compound & symmetry & case & functional & surface energy σ [J/m²] \\
\hline
Sr$_3$Sn$_2$O$_7$ & Cmcm & (100)-oriented surface, terminated by O over Sr & r2SCAN meta-GGA & 0.83 \\
PrNiGe$_2$ & Cmcm & (131)-oriented surface, terminated by Ni over Ge & r2SCAN meta-GGA & 1.13 \\
DyCd$_3$ & Cmcm & (010)-oriented surface, terminated by Cd over Dy & r2SCAN meta-GGA & 0.95 \\
Ta$_2$Si & Pnma & (100)-oriented surface, terminated by half a layer of Si over Ta & r2SCAN meta-GGA & 2.85 \\
Sc$_4$Ru$_3$Al & R$\bar{3}$m & (01$\bar{1}$2)-oriented surface, terminated by half a layer of Ru over 2 Sc & r2SCAN meta-GGA & 2.01 \\
CaSn$_3$ & Pm$\bar{3}$m & (110)-oriented surface, terminated by half a layer of Sn over CaSn & r2SCAN meta-GGA & 0.55 \\
YTe2 & P4/nmm & (001) surface, ending in Te over Y & r²SCAN+rVV10 & 0.58 \\
La$_3$BiO$_7$ & Cmcm & (110)-oriented surface, terminated by half a layer of La$_2$Bi$_2$ over 3 O & r2SCAN meta-GGA & 1.12 \\
epsilon-Co$_3$N & - & (0001)-oriented surface, terminated by half a layer of N over 3 Co & r2SCAN meta-GGA & 1.82 \\
CuSb$_6$O$_8$(SO$_4$)$_2$ & P$\bar{1}$ & (010)-oriented surface, terminated by 2 O over Sb & r²SCAN+rVV10 & 0.53 \\
ZrIrSi & Pnma & (100)-oriented surface, terminated by Zr over Ir & r2SCAN meta-GGA & 2.54 \\
Sr$_4$V$_3$O$_{10}$ & I4/mmm & (001)-oriented surface, terminated by O over Sr & r2SCAN meta-GGA & 0.71 \\
RbHg$_2$ & Imma & (101)-oriented surface, terminated by Rb over 2 Hg & r2SCAN meta-GGA & 0.27 \\
Sr$_8$Bi$_4$OF$_2$ & I4/mmm & (103)-oriented surface, terminated by half a layer of SrO over Sr & r²SCAN+rVV10 & 0.79 \\
Ca(N$_3$)$_2$ & Fddd & (010)-oriented surface, terminated by 2 N over CaN$_2$ & r2SCAN meta-GGA & 0.41 \\
SrRhF$_6$ & P$\bar{1}$ & (1$\bar{1}$0)-oriented surface, terminated by F over F and F & r2SCAN meta-GGA & 0.25 \\
Y$_2$IrPtIn$_4$ & Amm2 & (010)-oriented surface, terminated by Y$_2$IrPtIn$_4$ over Y$_2$IrPtIn$_4$ & r2SCAN meta-GGA & 1.32 \\
TlAgS & Pnma & (001)-oriented surface, terminated by Ag over S & r2SCAN meta-GGA & 0.25 \\
GdIn$_3$ & Pm$\bar{3}$m & (111)-oriented surface, terminated by GdIn$_3$ over GdIn$_3$ & r2SCAN meta-GGA & 0.78 \\
CsSbF$_4$ & Pbam & (201)-oriented surface, terminated by half a layer of F over F & r2SCAN meta-GGA & 0.16 \\
CaMg2Pt & Pnma & (100) surface, ending in 2 Mg over Pt & r2SCAN meta-GGA & 1.03 \\
AgZnGaSe$_3$ & Cm & (010)-oriented surface, terminated by AgZnGaSe$_3$ over AgZnGaSe$_3$ & r²SCAN+rVV10 & 0.44 \\
RbYS2 & R-3m & (10-11) surface, ending in half a plane of Rb over S & r²SCAN+rVV10 & 0.69 \\
NiCu & Pmmn & (012) surface, ending in NiCu over NiCu & r2SCAN meta-GGA & 1.83 \\